Compound & Symmetry & Functional & Result \\
\hline
Sr2Mg16Al & R3m, no. 160 & DFT (r2SCAN) & Fermi-level DOS projected onto Sr 4d orbitals (per eV per Sr atom) 1.04; Fermi-level DOS projected onto Al 3p orbitals (per eV per Al atom) 0.59 \\
Pd5Au2Bi & I4/mmm, no. 139 & DFT (r2SCAN) & Fermi-level DOS projected onto Pd 4d orbitals (per eV per Pd atom) 0.45; Fermi-level DOS projected onto Au 5d orbitals (per eV per Au atom) 0.14; Fermi-level DOS projected onto Bi 6s orbitals (per eV per Bi atom) 0.067; Fermi-level DOS projected onto Bi 6p orbitals (per eV per Bi atom) 0.65 \\
Ti2PdAl & P4/mmm & DFT (r2SCAN) & Fermi-level DOS projected onto Ti 3d orbitals (per eV per Ti atom) 0.76; Fermi-level DOS projected onto Pd 4d orbitals (per eV per Pd atom) 0.22; Fermi-level DOS projected onto Al 3p orbitals (per eV per Al atom) 0.26 \\
Fe6AlSi5 & Immm, no. 71 & DFT (r2SCAN) & Fermi-level DOS projected onto Fe 3d orbitals (per eV per Fe atom) 0.17; Fermi-level DOS projected onto Al 3p orbitals (per eV per Al atom) 0.046; Fermi-level DOS projected onto Si 3p orbitals (per eV per Si atom) 0.042 \\
Y6Mg23Pt & Fm-3m, no. 225 & DFT (r2SCAN) & Fermi-level DOS projected onto Y 4d orbitals (per eV per Y atom) 1.95; Fermi-level DOS projected onto Pt 5d orbitals (per eV per Pt atom) 0.15 \\
Zr2Te2Se & P-3m1, no. 164 & r2SCAN+rVV10 & Fermi-level DOS projected onto Zr 4d orbitals (per eV per Zr atom) 0.55; Fermi-level DOS projected onto Te 5s orbitals (per eV per Te atom) 0.002; Fermi-level DOS projected onto Te 5p orbitals (per eV per Te atom) 0.20; Fermi-level DOS projected onto Se 4p orbitals (per eV per Se atom) 0.087 \\
Ba2RuIrGa6 & Fm-3m & DFT (r2SCAN) & Fermi-level DOS projected onto Ba 5d orbitals (per eV per Ba atom) 0.61; Fermi-level DOS projected onto Ru 4d orbitals (per eV per Ru atom) 0.63; Fermi-level DOS projected onto Ir 5d orbitals (per eV per Ir atom) 0.43; Fermi-level DOS projected onto Ga 4s orbitals (per eV per Ga atom) 0.004; Fermi-level DOS projected onto Ga 4p orbitals (per eV per Ga atom) 0.16 \\
Ca2RhGa3 & P63/mmc & DFT (r2SCAN) & Fermi-level DOS projected onto Ca 3d orbitals (per eV per Ca atom) 0.28; Fermi-level DOS projected onto Rh 4d orbitals (per eV per Rh atom) 0.39; Fermi-level DOS projected onto Ga 4s orbitals (per eV per Ga atom) 0.033; Fermi-level DOS projected onto Ga 4p orbitals (per eV per Ga atom) 0.40 \\
TiTa5 & Cmmm, no. 65 & DFT (r2SCAN) & Fermi-level DOS projected onto Ti 3d orbitals (per eV per Ti atom) 1.37; Fermi-level DOS projected onto Ta 5d orbitals (per eV per Ta atom) 1.03 \\
Y4Bi2AsSe & P2/m, no. 10 & r2SCAN+rVV10 & Fermi-level DOS projected onto Y 4d orbitals (per eV per Y atom) 0.41; Fermi-level DOS projected onto Bi 6s orbitals (per eV per Bi atom) 0.002; Fermi-level DOS projected onto Bi 6p orbitals (per eV per Bi atom) 0.095; Fermi-level DOS projected onto As 4s orbitals (per eV per As atom) 0.003; Fermi-level DOS projected onto As 4p orbitals (per eV per As atom) 0.057; Fermi-level DOS projected onto Se 4p orbitals (per eV per Se atom) 0.045 \\
La2Pd3Ga4Si & P-4m2, no. 115 & DFT (r2SCAN) & Fermi-level DOS projected onto La 5d orbitals (per eV per La atom) 0.90; Fermi-level DOS projected onto La 4f orbitals (per eV per La atom) 0.094; Fermi-level DOS projected onto Pd 4d orbitals (per eV per Pd atom) 0.23; Fermi-level DOS projected onto Ga 4s orbitals (per eV per Ga atom) 0.058; Fermi-level DOS projected onto Ga 4p orbitals (per eV per Ga atom) 0.52; Fermi-level DOS projected onto Si 3p orbitals (per eV per Si atom) 0.24 \\
ScRuIrSi & F-43m, no. 216 & DFT (r2SCAN) & Fermi-level DOS projected onto Sc 3d orbitals (per eV per Sc atom) 0.002; Fermi-level DOS projected onto Ru 4d orbitals (per eV per Ru atom) 0.039; Fermi-level DOS projected onto Ir 5d orbitals (per eV per Ir atom) 0.026; Fermi-level DOS projected onto Si 3p orbitals (per eV per Si atom) 0.003 \\